With r2SCAN on HSE06 geometries, we obtain for the complex formed by a substitutional yttrium impurity at the germanium site and a substitutional phosphorus impurity at the germanium site in hexagonal GeO2 (charge +1, spin 1/2, about C1 symmetry, nucleus: Ge with 4 O at 1.74 Å, 3.68 Å from the atom with the most spin) (remark: a lower, rearranged state exists) a quadrupole coupling eQVzz/h of ⁷³Ge of 10.6 MHz and a net spin on the atom (in its Voronoi cell) of 0.000 electrons.